DFT results

At the HISS level, a regular Si-Si bond near the interface of SiO2 on relaxed Si0.75Ge0.25(001) (0.5 Å into the Si0.75Ge0.25 from interface 1, at a site bonded to 1 Ge + 1 O + 2 Si, Fermi level at the VBM of Si0.75Ge0.25) (remark: one site in one model; not checked against measurements) shows a charge-state 0 formation energy measured from the as-built neutral site of 0.00 eV.